Calculated properties

* amorphous-phase InGaZnO4, O atom (bonded to 2 In and 2 Ga; 2.94 Å from the defect) at an O vacancy holding two H (charge 0; as two H on metals; the missing O was bonded to 3 In and 1 Zn; nearest metals In at 2.1 Å, In at 2.3 Å, Zn at 2.3 Å, In at 2.4 Å and Zn at 2.9 Å): LAK on r2SCAN geometries (remark: such values missed their lab check; a learned potential made the glass; includes a lasting rearrangement of the glass) quadrupole coupling C_Q of ¹⁷O 1.84 MHz
* In-Ga-Zn oxide (amorphous, 1:4:1 metal atomic ratio), O atom (bonded to 1 In and 2 Ga; 3.21 Å from the defect) at an O vacancy (charge 0; the missing O was bonded to 1 In and 2 Ga; nearest metals Ga at 1.3 Å, Ga at 1.7 Å, In at 2.5 Å, Ga at 3.1 Å and Ga at 3.4 Å): LAK on r2SCAN geometries (remark: such values missed their lab check; a learned potential made the glass) quadrupole coupling C_Q of ¹⁷O 4.84 MHz
* In-Ga-Zn oxide (amorphous, 1:3:2 metal atomic ratio), O atom (bonded to 1 In, 1 Ga and 2 Zn; 2.91 Å from the defect) at interstitial H (charge -1; as a hydroxyl; nearest metals Ga at 2.4 Å, Zn at 2.7 Å, Ga at 2.9 Å, In at 3.1 Å and In at 3.2 Å): LAK on r2SCAN geometries (remark: such values missed their lab check; a learned potential made the glass; metals trap two of the electrons, and in HSE06 such forms are almost never as stable as charge +1; includes a lasting rearrangement of the glass) quadrupole coupling C_Q of ¹⁷O -2.36 MHz
* amorphous In-Ga-Zn oxide (In:Ga:Zn = 4:2:3), O atom (bonded to 1 In, 1 Ga and 1 Zn; 3.91 Å from the defect) at an O vacancy holding one H (charge +1; as H on metal; the missing O was bonded to 2 In and 2 Ga; nearest metals Ga at 1.8 Å, Ga at 2.1 Å, In at 2.5 Å, In at 2.5 Å and Zn at 3.2 Å): r2SCAN meta-GGA (remark: such values missed their lab check; a learned potential made the glass) quadrupole coupling C_Q of ¹⁷O 5.78 MHz, field-gradient asymmetry η 0.49
* In-Ga-Zn oxide (amorphous, 2:2:1 metal atomic ratio), O atom (bonded to 1 In, 1 Ga and 1 Zn at 1.86 to 2.15 Å), quenched sample no. 5, free of defects: HSE06 on r2SCAN geometries (remark: such values missed their lab check; a learned potential made the glass) quadrupole coupling C_Q of ¹⁷O 6.19 MHz
* amorphous-phase Ga2O3, O atom (bonded to 3 Ga at 1.81 to 1.88 Å), quenched sample no. 3, free of defects: HSE06 on r2SCAN geometries (remark: such values missed their lab check; a learned potential made the glass) quadrupole coupling C_Q of ¹⁷O 5.48 MHz
* amorphous In-Ga-Zn oxide (In:Ga:Zn = 2:1:2), O atom (bonded to 1 In and 3 Zn; 3.27 Å from the defect) at an O vacancy (charge 0; the missing O was bonded to 1 In, 1 Ga and 2 Zn; nearest metals Zn at 1.6 Å, Ga at 1.8 Å, Zn at 1.8 Å, In at 2.9 Å and Zn at 3.4 Å): LAK on r2SCAN geometries (remark: such values missed their lab check; a learned potential made the glass) quadrupole coupling C_Q of ¹⁷O -1.72 MHz
* In-Ga-Zn oxide (amorphous, 1:2:1 metal atomic ratio), O atom (bonded to 1 In and 2 Zn; 3.10 Å from the defect) at an O vacancy (charge 0; the missing O was bonded to 2 Ga and 1 Zn; nearest metals Zn at 1.6 Å, Ga at 1.6 Å, Ga at 1.6 Å, Ga at 3.1 Å and Ga at 3.3 Å): r2SCAN meta-GGA (remark: such values missed their lab check; a learned potential made the glass) quadrupole coupling C_Q of ¹⁷O 5.70 MHz, field-gradient asymmetry η 0.42